Simulation summary

Within rev-vdW-DF2, Hf(N(CH3)2)(NH2)Cp adsorbed on Hf/N-terminated HfN(100) is found to have a minimum adsorbate–surface Hf–N distance of 2.24 Å, a minimum Hf-Hf bond length between adsorbate and surface of 3.18 Å, a minimum adsorbate–surface N–Hf distance of 2.23 Å, a longest Hf-N bond length in the adsorbate of 2.29 Å, an adsorbate C–N bond length of 1.47 Å and a longest Hf-C bond length in the adsorbate of 2.52 Å.
Hf(NMe2)4 adsorbed on β-Si3N4(0001) with 6.0 Si-H and 6.0 NH per nm² (molecular adsorption, coverage 0.67 nm⁻²) was studied in r2SCAN+rVV10, where its shortest Hf-N bond length between adsorbate and surface equals 3.13 Å, its maximum change in Hf–N bond length upon adsorption equals 0.032 Å, its maximum change in C–N bond length upon adsorption equals 0.011 Å and its maximum change in C–H bond length upon adsorption equals -0.010 Å.